Calculated properties

rock-salt NaCl [Fm-3m] by DFT-PBE => a-axis lattice constant 5.684 Å, crystal density 2.114 g/cm^3, mean nearest-neighbor separation 2.842 Å, mean separation ⟨d⟩ between chlorine and its 6 closest neighbors 2.842 Å [experimental value: a = 5.64 Å, density = 2.163 g/cm³ (rocksalt, single crystal)]
triclinic In$_{2}$Ga$_{4}$P$_{3}$As$_{3}$ [P1] by DFT-r2SCAN => a-axis lattice constant 6.968 Å, unit cell dimension b 6.982 Å, lattice parameter c 6.993 Å
PbZnSSe [P3m1], Al substituting for Pb (3-fold site), 12.5% Al by PBE+D3(BJ) => a-axis lattice constant 3.903 Å, lattice parameter c 15.33 Å, ⟨d⟩ from the doped site to its 3 NNs 2.366 Å, change in average atomic volume 0.659 %
orthorhombic ordered AlP$_{0.25}$As$_{0.75}$ [Amm2] by DFT-PBEsol => a-axis lattice constant 3.985 Å, unit cell dimension b 7.965 Å, lattice parameter c 11.25 Å
Pt2Pd2GeSi3 [Pm], Bi substituting for Si (site 3 of 3), under -1.6% of biaxial strain in the (001) plane (on the ordered crystal's own axes), 16.7% Bi by DFT-PBEsol => a-axis lattice constant 5.510 Å, unit cell dimension b 3.520 Å, lattice parameter c 6.666 Å, ⟨d⟩ from the doped site to its 8 NNs 3.004 Å, change in average atomic volume 8.892 %
HfSiC2 [Cm], Sc substituting for Hf (site 4 of 5), 10% Sc by DFT-PBE => a-axis lattice constant 27.28 Å, unit cell dimension b 3.337 Å, lattice parameter c 5.838 Å, ⟨d⟩ from the doped site to its 4 NNs 2.157 Å, change in average atomic volume -0.195 %
rhombohedral ordered In$_{0.5}$Ga$_{0.5}$Te [R-3m], Sn substituting for Ga (Sn$_{Ga}$), substitution level 1/7 by DFT-PBEsol => a-axis lattice constant 4.283 Å, lattice parameter c 20.64 Å, ⟨d⟩ from the doped site to its 6 NNs 3.060 Å, change in average atomic volume 1.747 %
monoclinic Hg$_{2}$Zn$_{3}$S$_{2}$Se$_{3}$ [Cm], Al substituting for Hg (Al$_{Hg}$) (next to 3 S and 1 Se), substitution level 1/6 by DFT-PBEsol => a-axis lattice constant 6.995 Å, unit cell dimension b 4.039 Å, lattice parameter c 16.75 Å, ⟨d⟩ from the doped site to its 4 NNs 2.319 Å, change in average atomic volume -0.646 %
zinc-blende Si$_{0.5}$Ge$_{0.5}$ by DFT-PBE => a-axis lattice constant 5.597 Å, crystal density 3.815 g/cm^3, mean nearest-neighbor separation 2.424 Å, mean separation ⟨d⟩ between germanium and its 4 closest neighbors 2.424 Å
Ca2P [R-3m], O substituting for P, under -1% of biaxial strain in the (0001) plane, 14.3% O by DFT-PBE => a-axis lattice constant 4.122 Å, lattice parameter c 19.91 Å, ⟨d⟩ from the doped site to its 6 NNs 2.561 Å, change in average atomic volume -3.231 %
tetragonal CuSn$_{5}$O$_{6}$ (copper tin oxide) [P4mm], Ga substituting for Sn (Ga$_{Sn}$) (site 3 of 5), x_Ga = 10% by rev-vdW-DF2 => a-axis lattice constant 3.818 Å, lattice parameter c 13.79 Å, ⟨d⟩ from the doped site to its 4 NNs 2.058 Å, change in average atomic volume -2.016 %
ScInN2 [P4/mmm], O substituting for N (next to 2 In and 4 Sc), 1 in 16 by DFT-PBEsol => a-axis lattice constant 3.219 Å, lattice parameter c 4.612 Å, ⟨d⟩ from the doped site to its 6 NNs 2.338 Å, change in average atomic volume 0.086 %